Simulation summary

surface reaction Ta(CH3CH(CH2)CH3)Br4(ads) → TaBr4(ads) + CH3CH(CH2)CH3(ads) on Al-terminated Al3Ta(110) / harmonic transition-state theory on r2SCAN+rVV10//rev-vdW-DF2 (remark: the same calculation in rev-vdW-DF2 missed its lab check on barriers; the barrier may be too low, as DFT didn't follow the whole path) / log10(kf/s⁻¹) at 200 °C 8.6 / log10(kf/s⁻¹) at 300 °C 9.3 / log10(kf/s⁻¹) at 400 °C 9.7 / log10 of the site-normalized backward rate constant in s⁻¹ at unit coverages, 300 °C 0.0
HCl* + * → Cl* + H* on Si-terminated Mo5Si3(110), with * a surface site / harmonic transition-state theory on RPBE//rev-vdW-DF2 / log10(kf/s⁻¹) at 200 °C 9.9 / log10(kf/s⁻¹) at 300 °C 10.3 / log10(kf/s⁻¹) at 400 °C 10.5 / log10 of the site-normalized backward rate constant in s⁻¹ at unit coverages, 300 °C -1.8 / log10 of the reactive uptake coefficient per gas-surface collision at T = 300 °C -4.0
transfer of C2H5 from adsorbed W(C2H5) to the W(110) surface, leaving a W adatom / harmonic transition-state theory on optB88-vdW//rev-vdW-DF2 (remark: the same calculation in rev-vdW-DF2 missed its lab check on barriers) / log10(kf/s⁻¹) at 200 °C 9.4 / log10(kf/s⁻¹) at 300 °C 10.0 / log10(kf/s⁻¹) at 400 °C 10.4 / log10 of the site-normalized backward rate constant in s⁻¹ at unit coverages, 300 °C 8.6
the reaction cyclo[CCHCHCHCHCH]* + O* → cyclo[CCCHCHCHCH]* + OH* on Ir(111) / harmonic transition-state theory on r2SCAN+rVV10//rev-vdW-DF2 (remark: the same calculation in rev-vdW-DF2 missed its lab check on barriers) / log10 of the forward rate constant in s⁻¹ at 200 °C, per site at unit coverages -3.8 / log10 of the forward rate constant in s⁻¹ at 300 °C, per site at unit coverages -0.7 / log10 of the forward rate constant in s⁻¹ at 400 °C, per site at unit coverages 1.4 / log10 of the site-normalized backward rate constant in s⁻¹ at unit coverages, 300 °C 3.5
reaction RhCp(CO)2* + H* → Rh(CO)2* + CpH* on Si-terminated MnP-type RhSi(011) (axes b < a < c) / harmonic transition-state theory on optB88-vdW//rev-vdW-DF2 (remark: the same calculation in rev-vdW-DF2 missed its lab check on barriers; the path may rise further; a lower path, on which other bonds change too, may exist; only an estimate, as no saddle converged) / log10 of the forward rate constant in s⁻¹ at 200 °C, per site at unit coverages 0.7 / log10 of the forward rate constant in s⁻¹ at 300 °C, per site at unit coverages 2.8 / log10 of the forward rate constant in s⁻¹ at 400 °C, per site at unit coverages 4.2 / log10 of the site-normalized backward rate constant in s⁻¹ at unit coverages, 300 °C -8.1
elementary step AlH2(N(CH3)3)* → AlH(N(CH3)3)* + H* over the Al-terminated RuAl(100) slab / harmonic transition-state theory on RPBE//rev-vdW-DF2 / log10(kf/s⁻¹) at 200 °C 4.8 / log10(kf/s⁻¹) at 300 °C 6.4 / log10(kf/s⁻¹) at 400 °C 7.4 / log10 of the site-normalized backward rate constant in s⁻¹ at unit coverages, 300 °C 9.9
CH3C(C)OH* dissociation to CH2C(C)OH* + H* at the (211) surface of rhodium / harmonic transition-state theory on RPBE//rev-vdW-DF2 / log10(kf/s⁻¹) at 200 °C 7.3 / log10(kf/s⁻¹) at 300 °C 8.2 / log10(kf/s⁻¹) at 400 °C 8.8 / log10 of the site-normalized backward rate constant in s⁻¹ at unit coverages, 300 °C 6.8
Ti(NH)Br4* → Ti(HBr)NBr3* on N/Ti-terminated TiN(100) / harmonic transition-state theory on rev-vdW-DF2 (remark: this method missed its lab check on barriers; no saddle was found on the path) / log10(kf/s⁻¹) at 200 °C -0.2 / log10(kf/s⁻¹) at 300 °C 2.4 / log10(kf/s⁻¹) at 400 °C 4.2
the reaction MoCp(CO)2(NO)* → Mo(CO)2(NO)* + (Cp)* on Mo(110) precovered with 4.6 H per nm², 1.75 nm² cell / harmonic transition-state theory on RPBE//rev-vdW-DF2 (remark: DFT didn't follow the whole path; may be too fast, as any rise to the separated fragments isn't counted) / log10(kf/s⁻¹) at 200 °C -16.5 / log10(kf/s⁻¹) at 300 °C -11.2 / log10(kf/s⁻¹) at 400 °C -7.5 / log10 of the reactive sticking coefficient at 300 °C, neglecting site blocking by the layer -1.9
CCHCHCHO* dissociation to CCHCHCO* + H* at the (10-11) surface of ruthenium / harmonic transition-state theory on RPBE//rev-vdW-DF2 / log10(kf/s⁻¹) at 200 °C 10.2 / log10(kf/s⁻¹) at 300 °C 10.7 / log10(kf/s⁻¹) at 400 °C 11.1 / log10 of the site-normalized backward rate constant in s⁻¹ at unit coverages, 300 °C 6.6
H atom transfer from adsorbed CH3CHCH3 to the Si-terminated (112) surface of tetragonal WSi2, leaving CH3CCH3* / harmonic transition-state theory on optB88-vdW//rev-vdW-DF2 (remark: the same calculation in rev-vdW-DF2 missed its lab check on barriers; the barrier may be too low, as DFT didn't follow the whole path) / log10(kf/s⁻¹) at 200 °C -3.9 / log10(kf/s⁻¹) at 300 °C -1.0 / log10(kf/s⁻¹) at 400 °C 0.9 / log10 of the site-normalized backward rate constant in s⁻¹ at unit coverages, 300 °C 3.8
CHC* dissociation to C2* + H* over ε-TaN(10-11) with N termination / harmonic transition-state theory on RPBE//rev-vdW-DF2 / log10(kf/s⁻¹) at 200 °C 3.8 / log10(kf/s⁻¹) at 300 °C 5.5 / log10(kf/s⁻¹) at 400 °C 6.7 / log10 of the site-normalized backward rate constant in s⁻¹ at unit coverages, 300 °C 1.8
H transfer to the surface, AlH2(N(CH3)2)* → AlH(N(CH3)2)* + H*, on Al/Rh-terminated RhAl(110) / harmonic transition-state theory on rev-vdW-DF2 (remark: this method missed its lab check on barriers) / log10(kf/s⁻¹) at 200 °C 12.9 / log10(kf/s⁻¹) at 300 °C 13.0 / log10(kf/s⁻¹) at 400 °C 13.0 / log10 of the site-normalized backward rate constant in s⁻¹ at unit coverages, 300 °C 12.0 / log10 of the reactive uptake coefficient per gas-surface collision at T = 300 °C 0.0
surface reaction MoN(CO)3(ads) → MoN(CO)2(ads) + CO(ads) on Mo/N-terminated β-Mo2N(001) / harmonic transition-state theory on r2SCAN+rVV10//rev-vdW-DF2 (remark: the same calculation in rev-vdW-DF2 missed its lab check on barriers; no saddle, and the path may rise further) / log10(kf/s⁻¹) at 200 °C 7.8 / log10(kf/s⁻¹) at 300 °C 8.7 / log10(kf/s⁻¹) at 400 °C 9.3 / log10 of the site-normalized backward rate constant in s⁻¹ at unit coverages, 300 °C 4.4
the reaction AlH2* → AlH* + H* on Al-terminated Al3Ti(110) / harmonic transition-state theory on r2SCAN+rVV10//rev-vdW-DF2 (remark: the same calculation in rev-vdW-DF2 missed its lab check on barriers) / log10(kf/s⁻¹) at 200 °C 10.2 / log10(kf/s⁻¹) at 300 °C 10.8 / log10(kf/s⁻¹) at 400 °C 11.2 / log10 of the site-normalized backward rate constant in s⁻¹ at unit coverages, 300 °C 10.8
reaction Ir(EtCp)(cod)* → Ir(cyclo[CH2CH2CHCHCH2CHCHCH])(EtCp)* + H* on Al/Ir-terminated IrAl(110) precovered with 4.5 Al per nm², 1.79 nm² cell, cod: 1,5-cyclooctadiene / harmonic transition-state theory on RPBE//rev-vdW-DF2 (remark: may be too fast, as any rise to the separated fragments isn't counted) / log10(kf/s⁻¹) at 200 °C 4.3 / log10(kf/s⁻¹) at 300 °C 5.8 / log10(kf/s⁻¹) at 400 °C 6.9 / log10 of the reactive uptake coefficient per gas-surface collision at T = 300 °C -1.3
H atom transfer from adsorbed C2H5 to the Si-terminated (112) surface of tetragonal MoSi2, leaving C2H4* / harmonic transition-state theory on RPBE//rev-vdW-DF2 / log10(kf/s⁻¹) at 200 °C -6.2 / log10(kf/s⁻¹) at 300 °C -2.8 / log10(kf/s⁻¹) at 400 °C -0.5 / log10 of the site-normalized backward rate constant in s⁻¹ at unit coverages, 300 °C 1.4
the reaction CH3OH* → CH3O* + H* on Al/Sc-terminated Al3Sc(111) / harmonic transition-state theory on rev-vdW-DF2 (remark: this method missed its lab check on barriers) / log10(kf/s⁻¹) at 200 °C 8.6 / log10(kf/s⁻¹) at 300 °C 9.4 / log10(kf/s⁻¹) at 400 °C 9.9 / log10 of the site-normalized backward rate constant in s⁻¹ at unit coverages, 300 °C -1.9 / log10 of the reactive uptake coefficient per gas-surface collision at T = 300 °C 0.0
reaction Ni(CH3N(CH3)CH2C(CH3)O)(dmap)* → Ni(dmap)* + CH3N(CH3)CH2C(CH3)O* on Si-terminated NiSi2(111), dmap: 1-dimethylamino-2-propoxide / harmonic transition-state theory on r2SCAN+rVV10//rev-vdW-DF2 (remark: the same calculation in rev-vdW-DF2 missed its lab check on barriers) / log10(kf/s⁻¹) at 200 °C 8.2 / log10(kf/s⁻¹) at 300 °C 9.0 / log10(kf/s⁻¹) at 400 °C 9.6 / log10 of the site-normalized backward rate constant in s⁻¹ at unit coverages, 300 °C -2.1
reaction TiBr4* + SiH3* → TiBr3* + SiH3Br* on Si-terminated TiSi(210) (axes b < c < a) / harmonic transition-state theory on r2SCAN+rVV10//rev-vdW-DF2 (remark: the same calculation in rev-vdW-DF2 missed its lab check on barriers; a lower minimum lies just before the saddle) / log10 of the forward rate constant in s⁻¹ at 200 °C, per site at unit coverages 3.9 / log10 of the forward rate constant in s⁻¹ at 300 °C, per site at unit coverages 5.5 / log10 of the forward rate constant in s⁻¹ at 400 °C, per site at unit coverages 6.6
reaction NbCp(CO)* → Nb(CO)* + (Cp)* on Si-terminated NbSi2(10-12) / harmonic transition-state theory on optB88-vdW//rev-vdW-DF2 (remark: the same calculation in rev-vdW-DF2 missed its lab check on barriers; the surface itself rearranges; the barrier may be too low, as DFT didn't follow the whole path) / log10(kf/s⁻¹) at 200 °C -17.1 / log10(kf/s⁻¹) at 300 °C -11.8 / log10(kf/s⁻¹) at 400 °C -8.0 / log10 of the site-normalized backward rate constant in s⁻¹ at unit coverages, 300 °C 0.9
Langmuir–Hinshelwood step MoH* + H* → Mo* + H2* on Si-terminated Mo3Si(110) / harmonic transition-state theory on rev-vdW-DF2 (remark: this method missed its lab check on barriers; the saddle is only one stage's, and another may be higher; DFT didn't follow the whole path) / log10 of the forward rate constant in s⁻¹ at 200 °C, per site at unit coverages 4.0 / log10 of the forward rate constant in s⁻¹ at 300 °C, per site at unit coverages 5.7 / log10 of the forward rate constant in s⁻¹ at 400 °C, per site at unit coverages 6.9 / log10 of the site-normalized backward rate constant in s⁻¹ at unit coverages, 300 °C 6.3
CHCHCHCHCHCHCHCH* dissociation to CHCHCHCHCHCHCCH* + H* at the (111) surface of copper / harmonic transition-state theory on r2SCAN+rVV10//rev-vdW-DF2 (remark: the same calculation in rev-vdW-DF2 missed its lab check on barriers) / log10(kf/s⁻¹) at 200 °C -1.7 / log10(kf/s⁻¹) at 300 °C 1.0 / log10(kf/s⁻¹) at 400 °C 2.9 / log10 of the site-normalized backward rate constant in s⁻¹ at unit coverages, 300 °C 3.5
scission of chemisorbed Si3H8 into adsorbed SiH3SiH2SiH2 and adsorbed H on CsCl-type RuSi(110) with Ru/Si termination / harmonic transition-state theory on rev-vdW-DF2 (remark: this method missed its lab check on barriers; an adsorbate has partly split; the surface itself rearranges; it probably has a faster way to split) / log10(kf/s⁻¹) at 200 °C 4.9 / log10(kf/s⁻¹) at 300 °C 6.2 / log10(kf/s⁻¹) at 400 °C 7.1 / log10 of the site-normalized backward rate constant in s⁻¹ at unit coverages, 300 °C 6.8